## Sr2Ca2Mg2P2BiSb (Cm, #8)
DFT-LDA results
volume: 27 Å³ per atom

## Zn4SeS3Br4 (P1, #1)
PET-MAD-S 1.6+D3(BJ) (machine-learned potential) results
volume: 24 Å³ per atom